First-principles data

BeAg2SiSe4 [I-4] (calculated at 300 K) was studied in r²SCAN, where its frequency ω at which the normalized cumulative κ_L reaches 50% equals 35 1/cm and its frequency ω at which the normalized cumulative κ_L reaches 90% equals 123 1/cm.
rutile cobaltous fluoride (calculated at 300 K) was studied in r²SCAN+U, where its frequency ω at which the normalized cumulative κ_L reaches 50% equals 94 1/cm and its frequency ω at which the normalized cumulative κ_L reaches 90% equals 207 1/cm.